Relaxed structures from a DFT study of Mo(CH3C(CH2)(CH3)N)((CH3)3CN) adsorbed on Mo/Si-terminated tetragonal MoSi2(110)

They can include metastable forms and reference structures, such as a clean host or a free molecule. Learned potentials proposed many of the starting structures, and made any amorphous part.

A slab (C8H17Mo37N2Si72), relaxed in rev-vdW-DF2 with the first 54 atoms held:
136
Lattice="13.6297 0 0 -6.8034 11.8102 0 0 0 25" pbc="T T F"
Si 3.422 0.648 6
Si 7.966 0.648 6
Si 12.509 0.648 6
Mo 1.138 1.968 6
Mo 5.681 1.968 6
Mo 10.224 1.968 6
Si -1.147 3.289 6
Si 3.396 3.289 6
Si 7.94 3.289 6
Si 1.154 4.585 6
Si 5.698 4.585 6
Si 10.241 4.585 6
Mo -1.13 5.905 6
Mo 3.413 5.905 6
Mo 7.956 5.905 6
Si -3.415 7.226 6
Si 1.129 7.226 6
Si 5.672 7.226 6
Si -1.113 8.521 6
Si 3.43 8.521 6
Si 7.973 8.521 6
Mo -3.398 9.842 6
Mo 1.145 9.842 6
Mo 5.689 9.842 6
Si -5.683 11.162 6
Si -1.139 11.162 6
Si 3.404 11.162 6
Mo 0 0 8.274
Mo 4.543 0 8.274
Mo 9.086 0 8.274
Si 2.259 1.321 8.274
Si 6.802 1.321 8.274
Si 11.345 1.321 8.274
Si 0.017 2.616 8.274
Si 4.56 2.616 8.274
Si 9.103 2.616 8.274
Mo -2.268 3.937 8.274
Mo 2.275 3.937 8.274
Mo 6.819 3.937 8.274
Si -0.009 5.257 8.274
Si 4.534 5.257 8.274
Si 9.077 5.257 8.274
Si -2.251 6.553 8.274
Si 2.292 6.553 8.274
Si 6.835 6.553 8.274
Mo -4.536 7.873 8.274
Mo 0.008 7.873 8.274
Mo 4.551 7.873 8.274
Si -2.277 9.194 8.274
Si 2.266 9.194 8.274
Si 6.809 9.194 8.274
Si -4.519 10.49 8.274
Si 0.024 10.49 8.274
Si 4.568 10.49 8.274
Si 12.497 0.674 10.537
Mo 1.135 1.981 10.51
Mo 5.677 1.95 10.514
Mo 10.223 1.972 10.509
Mo -1.126 5.904 10.514
Mo 3.421 5.912 10.534
Mo 7.949 5.896 10.533
Si 7.99 8.494 10.539
Mo 1.159 9.84 10.506
Mo 5.656 9.839 10.498
Si -5.677 11.184 10.541
Si 3.397 11.167 10.546
Si 3.417 0.641 10.597
Si 7.959 0.649 10.565
Si -1.147 3.3 10.567
Si 3.395 3.277 10.562
Si 7.938 3.279 10.558
Si 1.158 4.588 10.569
Si 5.693 4.572 10.562
Si 10.237 4.588 10.561
Si -3.399 7.218 10.572
Si 1.143 7.213 10.565
Si 5.682 7.208 10.633
Si -1.101 8.525 10.565
Si 3.431 8.512 10.575
Mo -3.391 9.838 10.584
Si -1.143 11.159 10.588
Si 6.825 9.38 12.576
Mo 13.598 0.05 12.672
Mo 2.287 3.931 12.712
Mo 6.809 3.897 12.705
Mo -2.277 3.963 12.712
Mo 0.045 7.87 12.695
Mo 2.295 11.804 12.702
Si 6.787 1.304 12.836
Si 11.324 1.387 12.833
Si 0.038 2.638 12.819
Si 4.573 2.565 12.82
Si 9.104 2.588 12.812
Si 4.511 5.189 12.812
Si -0.018 5.282 12.827
Si 9.104 5.261 12.825
Si -2.217 6.572 12.825
Mo 9.073 7.904 12.753
Si 2.282 9.156 12.805
Si 0.092 10.461 12.779
Si 4.536 10.599 12.784
Mo -2.254 11.809 12.777
Si 2.222 1.34 12.854
Si 2.34 6.529 12.873
Mo 4.596 7.859 12.912
Si 6.943 6.379 13.004
Si -2.209 9.114 12.953
Si -4.621 10.559 12.984
N -4.701 9.362 14.397
Mo 6.98 8.219 14.564
C -2.365 9.993 14.708
H -2.337 11.147 14.733
N 5.073 7.931 14.867
H -1.447 9.733 15.264
C -3.656 9.558 15.436
H -3.011 7.47 15.518
H 2.62 8.906 15.69
H 3.864 10.169 15.872
H -4.359 11.574 15.878
H 3.201 6.466 16.122
C 4.581 8.139 16.23
C -3.401 8.25 16.191
C 3.494 9.216 16.283
C -4.136 10.638 16.416
H -4.343 7.874 16.629
H 4.821 6.027 16.717
H 6.203 9.55 16.669
C 4.04 6.801 16.752
H -5.053 10.313 16.932
H 6.603 7.804 17.02
H -2.682 8.402 17.01
C 5.81 8.584 17.049
H -3.369 10.848 17.177
H 3.168 9.382 17.321
H 3.684 6.906 17.788
H 5.579 8.739 18.114

A slab (C8H17Mo37N2Si72), relaxed in rev-vdW-DF2 with the first 54 atoms held:
136
Lattice="13.6297 0 0 -6.8034 11.8102 0 0 0 25" pbc="T T F"
Si 3.422 0.648 6
Si 7.966 0.648 6
Si 12.509 0.648 6
Mo 1.138 1.968 6
Mo 5.681 1.968 6
Mo 10.224 1.968 6
Si -1.147 3.289 6
Si 3.396 3.289 6
Si 7.94 3.289 6
Si 1.154 4.585 6
Si 5.698 4.585 6
Si 10.241 4.585 6
Mo -1.13 5.905 6
Mo 3.413 5.905 6
Mo 7.956 5.905 6
Si -3.415 7.226 6
Si 1.129 7.226 6
Si 5.672 7.226 6
Si -1.113 8.521 6
Si 3.43 8.521 6
Si 7.973 8.521 6
Mo -3.398 9.842 6
Mo 1.145 9.842 6
Mo 5.689 9.842 6
Si -5.683 11.162 6
Si -1.139 11.162 6
Si 3.404 11.162 6
Mo 0 0 8.274
Mo 4.543 0 8.274
Mo 9.086 0 8.274
Si 2.259 1.321 8.274
Si 6.802 1.321 8.274
Si 11.345 1.321 8.274
Si 0.017 2.616 8.274
Si 4.56 2.616 8.274
Si 9.103 2.616 8.274
Mo -2.268 3.937 8.274
Mo 2.275 3.937 8.274
Mo 6.819 3.937 8.274
Si -0.009 5.257 8.274
Si 4.534 5.257 8.274
Si 9.077 5.257 8.274
Si -2.251 6.553 8.274
Si 2.292 6.553 8.274
Si 6.835 6.553 8.274
Mo -4.536 7.873 8.274
Mo 0.008 7.873 8.274
Mo 4.551 7.873 8.274
Si -2.277 9.194 8.274
Si 2.266 9.194 8.274
Si 6.809 9.194 8.274
Si -4.519 10.49 8.274
Si 0.024 10.49 8.274
Si 4.568 10.49 8.274
Si 7.964 0.631 10.546
Mo 1.138 1.968 10.513
Mo 5.681 1.982 10.522
Mo 10.212 1.988 10.54
Mo -1.129 5.9 10.525
Mo 3.415 5.905 10.514
Mo 7.942 5.896 10.55
Mo 1.146 9.827 10.501
Mo 5.688 9.843 10.512
Mo -3.395 9.854 10.499
Si 3.423 0.654 10.563
Si 12.499 0.656 10.596
Si -1.169 3.288 10.598
Si 3.398 3.285 10.566
Si 7.939 3.296 10.616
Si 1.149 4.583 10.565
Si 5.692 4.584 10.571
Si 10.238 4.578 10.606
Si -3.405 7.242 10.551
Si 1.133 7.218 10.564
Si 5.67 7.225 10.56
Si -1.108 8.525 10.558
Si 3.43 8.521 10.56
Si 7.971 8.537 10.551
Si -5.676 11.161 10.553
Si -1.135 11.154 10.554
Si 3.409 11.168 10.566
Mo 0.038 -0.001 12.699
Mo 4.562 0.004 12.698
Mo 2.272 3.931 12.703
Mo -4.525 7.93 12.687
Mo 0.006 7.857 12.707
Mo 4.563 7.863 12.707
Mo 2.267 11.752 12.698
Si 6.766 1.236 12.77
Si 2.251 1.348 12.822
Si 9.081 2.414 12.84
Si 0.006 2.602 12.772
Si 4.58 2.589 12.836
Si 4.5 5.234 12.805
Si -0.008 5.256 12.837
Si 9.141 5.437 12.794
Si 2.321 6.522 12.831
Si -2.202 6.607 12.804
Si 6.851 6.662 12.813
Si -2.297 9.228 12.81
Si 2.251 9.169 12.81
Si 6.799 9.235 12.822
Si 0.053 10.44 12.815
Si -4.471 10.506 12.827
Si 4.582 10.465 12.802
Mo 6.804 3.9 12.911
Mo -2.266 3.978 12.894
Si 11.417 1.137 13.316
Mo 9.105 3.979 14.646
N 10.985 3.494 14.851
N 7.16 3.693 14.87
C 11.636 1.176 15.257
H 0.071 3.051 15.298
H 12.564 0.647 15.541
H 4.439 3.316 15.493
H 10.799 0.581 15.663
H 6.02 1.366 15.7
C 11.622 2.609 15.843
H 4.992 4.969 15.87
C -0.596 3.111 16.171
C 6.514 3.435 16.168
C 5.059 3.914 16.177
H 7.604 1.563 16.486
C 6.566 1.929 16.472
H -0.633 4.162 16.497
H 9.765 2.273 16.937
H -0.154 2.501 16.974
H 7.218 5.312 17.032
C 10.789 2.631 17.136
H 4.638 3.816 17.191
H 8.373 3.956 17.22
C 7.303 4.232 17.226
H 6.103 1.717 17.448
H 10.749 3.647 17.56
H 11.226 1.96 17.891
H 6.934 4.027 18.244

A slab (C8H17Mo37N2Si72), relaxed in rev-vdW-DF2 with the first 54 atoms held:
136
Lattice="13.6297 0 0 -6.8034 11.8102 0 0 0 25" pbc="T T F"
Si 3.422 0.648 6
Si 7.966 0.648 6
Si 12.509 0.648 6
Mo 1.138 1.968 6
Mo 5.681 1.968 6
Mo 10.224 1.968 6
Si -1.147 3.289 6
Si 3.396 3.289 6
Si 7.94 3.289 6
Si 1.154 4.585 6
Si 5.698 4.585 6
Si 10.241 4.585 6
Mo -1.13 5.905 6
Mo 3.413 5.905 6
Mo 7.956 5.905 6
Si -3.415 7.226 6
Si 1.129 7.226 6
Si 5.672 7.226 6
Si -1.113 8.521 6
Si 3.43 8.521 6
Si 7.973 8.521 6
Mo -3.398 9.842 6
Mo 1.145 9.842 6
Mo 5.689 9.842 6
Si -5.683 11.162 6
Si -1.139 11.162 6
Si 3.404 11.162 6
Mo 0 0 8.274
Mo 4.543 0 8.274
Mo 9.086 0 8.274
Si 2.259 1.321 8.274
Si 6.802 1.321 8.274
Si 11.345 1.321 8.274
Si 0.017 2.616 8.274
Si 4.56 2.616 8.274
Si 9.103 2.616 8.274
Mo -2.268 3.937 8.274
Mo 2.275 3.937 8.274
Mo 6.819 3.937 8.274
Si -0.009 5.257 8.274
Si 4.534 5.257 8.274
Si 9.077 5.257 8.274
Si -2.251 6.553 8.274
Si 2.292 6.553 8.274
Si 6.835 6.553 8.274
Mo -4.536 7.873 8.274
Mo 0.008 7.873 8.274
Mo 4.551 7.873 8.274
Si -2.277 9.194 8.274
Si 2.266 9.194 8.274
Si 6.809 9.194 8.274
Si -4.519 10.49 8.274
Si 0.024 10.49 8.274
Si 4.568 10.49 8.274
Mo 1.139 1.963 10.525
Mo 5.683 1.968 10.515
Mo 10.21 1.959 10.55
Mo -1.128 5.917 10.499
Mo 3.414 5.891 10.501
Mo 7.956 5.907 10.512
Si 3.429 8.504 10.545
Mo -3.397 9.842 10.513
Mo 1.146 9.855 10.522
Mo 5.677 9.862 10.539
Si 3.417 0.647 10.565
Si 7.959 0.647 10.571
Si 12.506 0.642 10.606
Si -1.137 3.305 10.551
Si 3.401 3.281 10.565
Si 7.938 3.288 10.56
Si 1.16 4.588 10.558
Si 5.698 4.584 10.56
Si 10.238 4.6 10.552
Si -3.408 7.225 10.553
Si 1.132 7.217 10.554
Si 5.677 7.231 10.566
Si -1.113 8.527 10.563
Si 7.964 8.53 10.595
Si -5.704 11.162 10.599
Si -1.138 11.158 10.566
Si 3.403 11.169 10.616
Mo 2.274 3.921 12.707
Mo 6.831 3.926 12.707
Mo -2.257 3.993 12.687
Mo 4.535 7.816 12.698
Mo -4.498 7.872 12.699
Mo 0.026 7.877 12.697
Mo -2.264 11.804 12.703
Si 2.26 1.319 12.837
Si 6.768 1.296 12.806
Si 11.408 1.5 12.795
Si 4.588 2.585 12.831
Si 0.065 2.67 12.803
Si 9.118 2.725 12.813
Si 4.519 5.233 12.81
Si -0.03 5.291 12.81
Si 9.067 5.298 12.822
Si 2.32 6.503 12.815
Si 6.849 6.528 12.803
Si -2.204 6.569 12.827
Si 2.23 9.109 12.768
Si -2.284 9.221 12.822
Si 4.547 10.287 12.839
Si -4.53 10.475 12.772
Si 0.044 10.461 12.834
Mo 0.002 0.042 12.894
Mo 2.269 11.771 12.911
Si 6.882 9.009 13.319
Mo 11.372 0.04 14.647
N 6.449 11.37 14.851
N 2.626 11.549 14.869
C 7.096 9.051 15.259
H -4.464 10.919 15.291
H 8.019 8.517 15.549
H -0.087 11.096 15.487
H 6.254 8.463 15.663
H 1.536 9.187 15.678
C 7.087 10.486 15.843
H 7.227 0.95 15.877
C -5.128 10.985 16.164
C 1.985 11.263 16.163
C 0.518 11.705 16.177
H 1.642 0.227 16.486
H 3.118 9.412 16.459
C 2.072 9.756 16.453
H 5.236 10.155 16.948
H 9.444 1.337 17.048
H -4.686 10.378 16.969
C 6.261 10.512 17.14
H 10.632 0.009 17.226
C 9.555 0.258 17.231
H 0.1 11.588 17.189
H 1.619 9.524 17.429
H 6.223 11.53 17.561
H 6.701 9.844 17.895
H 9.189 0.033 18.245

A slab (C8H17Mo37N2Si72), relaxed in rev-vdW-DF2 with the first 54 atoms held:
136
Lattice="13.6297 0 0 -6.8034 11.8102 0 0 0 25" pbc="T T F"
Si 3.422 0.648 6
Si 7.966 0.648 6
Si 12.509 0.648 6
Mo 1.138 1.968 6
Mo 5.681 1.968 6
Mo 10.224 1.968 6
Si -1.147 3.289 6
Si 3.396 3.289 6
Si 7.94 3.289 6
Si 1.154 4.585 6
Si 5.698 4.585 6
Si 10.241 4.585 6
Mo -1.13 5.905 6
Mo 3.413 5.905 6
Mo 7.956 5.905 6
Si -3.415 7.226 6
Si 1.129 7.226 6
Si 5.672 7.226 6
Si -1.113 8.521 6
Si 3.43 8.521 6
Si 7.973 8.521 6
Mo -3.398 9.842 6
Mo 1.145 9.842 6
Mo 5.689 9.842 6
Si -5.683 11.162 6
Si -1.139 11.162 6
Si 3.404 11.162 6
Mo 0 0 8.274
Mo 4.543 0 8.274
Mo 9.086 0 8.274
Si 2.259 1.321 8.274
Si 6.802 1.321 8.274
Si 11.345 1.321 8.274
Si 0.017 2.616 8.274
Si 4.56 2.616 8.274
Si 9.103 2.616 8.274
Mo -2.268 3.937 8.274
Mo 2.275 3.937 8.274
Mo 6.819 3.937 8.274
Si -0.009 5.257 8.274
Si 4.534 5.257 8.274
Si 9.077 5.257 8.274
Si -2.251 6.553 8.274
Si 2.292 6.553 8.274
Si 6.835 6.553 8.274
Mo -4.536 7.873 8.274
Mo 0.008 7.873 8.274
Mo 4.551 7.873 8.274
Si -2.277 9.194 8.274
Si 2.266 9.194 8.274
Si 6.809 9.194 8.274
Si -4.519 10.49 8.274
Si 0.024 10.49 8.274
Si 4.568 10.49 8.274
Si 7.977 0.666 10.543
Mo 1.137 1.964 10.521
Mo 5.697 1.956 10.484
Mo 10.244 1.973 10.504
Mo -1.123 5.913 10.532
Mo 3.41 5.911 10.528
Mo 7.943 5.899 10.5
Si -3.426 7.213 10.549
Si 7.959 8.514 10.549
Mo -3.394 9.847 10.54
Mo 5.688 9.841 10.508
Si 3.441 0.668 10.583
Si 12.517 0.65 10.564
Si -1.136 3.291 10.566
Si 3.41 3.284 10.601
Si 7.942 3.297 10.553
Si 1.154 4.582 10.573
Si 5.682 4.56 10.58
Si 10.233 4.579 10.557
Si 1.124 7.222 10.591
Si 5.664 7.217 10.563
Si -1.114 8.524 10.616
Si 3.428 8.518 10.563
Mo 1.14 9.825 10.557
Si -5.675 11.166 10.556
Si -1.14 11.164 10.587
Si 3.417 11.171 10.552
Mo 9.121 0.046 12.694
Si 6.798 1.431 12.749
Mo -2.268 3.944 12.703
Mo 2.258 3.946 12.725
Mo 6.817 3.938 12.713
Mo 9.05 7.834 12.691
Mo 4.536 7.879 12.716
Mo -6.779 11.802 12.709
Si 11.35 1.347 12.815
Si 2.314 1.38 12.792
Si 0.046 2.603 12.837
Si 9.144 2.626 12.798
Si 4.496 5.2 12.836
Si 9.023 5.25 12.81
Si -2.306 6.474 12.794
Si 2.277 6.527 12.826
Si 6.821 6.538 12.803
Si -2.429 9.101 12.827
Si 2.355 9.249 12.816
Si 6.768 9.167 12.809
Si -4.598 10.45 12.802
Si 4.618 10.515 12.807
Si 0.156 10.633 12.803
Mo 4.578 0.009 12.87
Si -0.027 5.268 12.859
Mo -0.046 7.863 12.925
Si 4.52 2.586 13.441
Mo -1.155 9.935 14.647
N -0.244 8.205 14.893
N -1.924 11.775 14.855
C 4.629 2.424 15.377
H 2.391 0.817 15.566
H 5.604 2.866 15.652
H 1.926 6.721 15.731
C 4.549 0.959 15.901
H 3.861 3.043 15.871
H -0.369 5.651 15.86
H 2.141 8.442 16.139
C 0.077 7.745 16.244
C 3.118 0.653 16.376
H -1.77 6.598 16.414
C 1.586 7.528 16.399
C -0.687 6.451 16.546
H 6.563 0.896 16.729
H -3.768 11.413 16.7
H 0.165 9.808 16.969
C 5.524 0.786 17.078
H -1.487 9.05 17.052
H 2.848 1.307 17.22
C -0.396 8.876 17.177
H 1.832 7.246 17.435
H -1.397 11.603 17.539
H -0.495 6.124 17.579
H 5.336 1.543 17.853
H -0.244 8.645 18.243
